DFT results

PET-OMat-S (machine-learned potential) predicts that Ir4NbMg3 in I4_1/amd has a volume of 15.4 Å³ per atom.
MS1 predicts that Ru2Ir9Co in P4/mmm (-1.2% biaxial strain in the (001) plane) (remark: doubtful) has a largest spin moment on one atom of 1.668 μB.